Simulation summary

| Formula | Case | Functional | Remark | Result |
|---|---|---|---|---|
| isolated system of one neutral magnesium atom and one neutral antimony atom | lowest-energy state found, ratio of the interatomic potential to the unscreened nuclear repulsion | scalar-relativistic r²SCAN | not checked against measurements | screening function at an interatomic distance of 2 Å 0.000454; screening function at an interatomic distance of 2.2 Å 9.85e-05; screening function at an interatomic distance of 2.4 Å -7.23e-05; screening function at an interatomic distance of 2.6 Å -0.000182 |
| solid Zn2(S2CNEt2)2(Et)2 | molecular crystal, sp. gr. P21/c, Z(primitive) = 2 | PBE0-D4//rev-vdW-DF2 | the same calculation in rev-vdW-DF2 missed its lab check on differences between like compounds; melting and decomposition are ignored; this method overstates metal-organics' vapor pressures, on average over tenfold | decadic logarithm of the saturation pressure p$_{sat}$ in Pa at 25 °C -2.6; decadic logarithm of the saturation pressure p$_{sat}$ in Pa at 100 °C 1.4; decadic logarithm of the saturation pressure p$_{sat}$ in Pa at 150 °C 3.3; decadic logarithm of the saturation pressure p$_{sat}$ in Pa at 200 °C 4.7; T$_{sub}$ at a vapor pressure of 1 Torr 391 K |